Computed values

reaction RuCp2* → Ru(Cp)* + (Cp)* on Ru(0001) precovered with 7.5 CO per nm², in-plane cell area 1.59 nm² / harmonic transition-state theory on r²SCAN+rVV10//rev-vdW-DF2 (remark: the same calculation in rev-vdW-DF2 missed its lab check on clean surfaces' barriers; any barrier to entering the layer is left out; DFT didn't follow the whole path; may be too fast, as any rise to the separated fragments isn't counted) / log10(reaction probability per collision from the gas) at 300 °C, site blocking by the layer ignored: 0.0